Computed values

* AgCu2I4 (P-42m), at 1 GPa: HSE06 density of states within about 0.2 eV of the Fermi energy 0.557 states/eV per atom
* triclinic C8H26Al2N4 (P-1), at 1.5 GPa: r2SCAN+D3(BJ) me* 1.05 mₑ
* triclinic C17H22B10 (P-1), at 4 GPa: r2SCAN+D3(BJ) (remark: doubtful) hole eff. mass (directional harmonic avg.) 2.624 mₑ
* orthorhombic Zn3HgSe2Te2 (Amm2): Stillinger-Weber (force field) lowest ω_opt(Γ) (< 0 if imaginary) 59.08 cm^-1
* Na2TlInBr4 (P-1): HSE06 (remark: doubtful: it includes the strain energy of another functional's geometry) ΔE relative to the P2/m ordered structure (46% unlike pairs) 18.47 meV atom⁻¹
* Y2Co6Al3B (P-6m2), -3% uniaxial strain along [0001]: HSE06 (remark: doubtful) degree of spin polarisation around EF 52.16 %, E(ε) − E(0) 6.145 meV atom⁻¹, uniaxial stress (tension positive) -3.905 GPa
* La4BiSbSe2 (P2/m): r²SCAN elastic-constant Debye temperature TD 234.4 K
* rhombohedral calcium titanium chloride (CaTiCl6) (R-3): HLE17 median optical transition energy 5.415 eV
* orthorhombic V3CP (Cmcm): r²SCAN density of states within about 0.2 eV of the Fermi energy 0.689 states/eV per atom
* MgV2O5 (Cmcm), at 6 GPa: SevenNet-l3i5 (machine-learned potential) volume per atom 12.5 A^3/atom
* orthorhombic Zn6SSe2Te3 (Aem2): PBEsol hole eff. mass (directional harmonic avg.) 0.205 mₑ, VRH shear modulus G 26.69 GPa, isotropic Young's modulus in the Voigt–Reuss–Hill (VRH) scheme 69.46 GPa, maximum zone-centre vibrational frequency of the computational cell 287.1 cm^-1, energy difference ΔE with respect to the Pmm2 ordered configuration -1.049 meV atom⁻¹, Voigt-Reuss-Hill Poisson ratio ν_VRH 0.301
* tetragonal Si3ZrO8 (P-42m): M06-SX computed minimum direct energy gap 6.584 eV
* rhombohedral Hg2Zn3S2Te3 (R3m): Stillinger-Weber (force field) lowest ω_opt(Γ) (< 0 if imaginary) 28.80 cm^-1
* rhombohedral intermetallic TiPt2Al4 (R-3m), -0.75% biaxial strain in the (11-20) plane: PBEsol computed Eg 0.00 eV
* Sc2S2Te (Immm): PBEsol (remark: doubtful) εs 22.2
* tetragonal AuCuSb2O2Se2 (P-4m2): MACE-MPA-0 (machine-learned potential) lowest ω_opt(Γ) (< 0 if imaginary) -89.22 cm^-1